DFT results

compound & symmetry & system & method & remark & result \\
\hline
cubic BAs & F-43m, No. 216 & pair made of B-site Be and B-site Si, charge 0, atom: Be with 4 As at 2.13 Å, part of the defect & PBEsol ΔSCF on r²SCAN geometries & such values missed their lab check, which had only other elements; one k-point can split like atoms by about 0.3 eV & core-level Be 1s binding-energy shift (relative to Be on B's site at charge -1) 0.49 eV \\
InP & - & pair made of In-site Be and In-site Sn, charge 0, atom: Be with 4 P at 2.23 to 2.30 Å, part of the defect & HSE06 ΔSCF on r²SCAN geometries & such values missed their lab check, which had only other elements; one k-point can split like atoms by about 0.3 eV & core-level Be 1s binding-energy shift (relative to Be on In's site at charge -1) 0.33 eV \\
β-Ga2O3 & - & pair made of Ga-site Be and O-site S, charge -1, on the Ga site with 4 O at 1.84 to 1.87 Å and the O site with 3 Ga at 1.84 to 1.94 Å, atom: Be with 3 O at 1.62 to 1.68 Å and 1 S at 2.13 Å, part of the defect & PBEsol ΔSCF on r²SCAN geometries & such values missed their lab check, which had only other elements & core-level Be 1s binding-energy shift (relative to Be on Ga's site at charge -1) -0.22 eV \\
zinc-blende GaAs & F-43m & Be on Ga's site next to O on As's site, charge 0, atom: Be with 3 As at 2.21 Å, part of the defect & HSE06 ΔSCF on r²SCAN geometries & such values missed their lab check, which had only other elements; one k-point can split like atoms by about 0.3 eV & core-level Be 1s binding-energy shift (relative to Be on Ga's site at charge -1) 0.77 eV \\
AlN & - & pair made of Al-site Be and Al-site Zr, charge 0, atom: Be with 4 N at 1.78 to 1.92 Å, part of the defect & r²SCAN ΔSCF & such values missed their lab check, which had only other elements & core-level Be 1s binding-energy shift (relative to Be on Al's site at charge -1) 0.63 eV \\
4H-SiC & P6_3mc, No. 186 & pair made of Si-site B and Si-site Be, 4H polytype, charge -1, on the Si site with 4 C at 1.89 to 1.90 Å, atom: Be with 3 C at 1.80 Å, part of the defect & HSE06 ΔSCF on r²SCAN geometries & such values missed their lab check, which had only other elements & core-level Be 1s binding-energy shift (relative to Be on Si's site at charge -2) 1.10 eV \\
GaN & - & pair made of Ga-site B and the Be interstitial, charge +2, atom: Be with 4 N at 1.64 to 1.86 Å, 1 B at 1.89 Å and 3 Ga at 2.30 to 2.46 Å, part of the defect & HSE06 ΔSCF on r²SCAN geometries & such values missed their lab check, which had only other elements & core-level Be 1s binding-energy shift (relative to Be on Ga's site at charge -1) 2.38 eV \\
h-BN & - & pair made of B-site Be and B-site C, at the measured lattice, charge 0, atom: Be with 3 N at 1.53 to 1.59 Å, part of the defect & HSE06 ΔSCF on r²SCAN geometries & such values missed their lab check, which had only other elements & core-level Be 1s binding-energy shift (relative to Be on B's site at charge -1) 1.46 eV \\